Calculated properties

compound & case & method & remark & density of states within about 0.2 eV of the Fermi level [states/eV per atom] \\
\hline
intermetallic PdAl$_{2}$ & (111) surface slab, thickness ≈ 14 Å, Ge substituted for the outermost Al & GGA-PBE & doubtful & 0.440 \\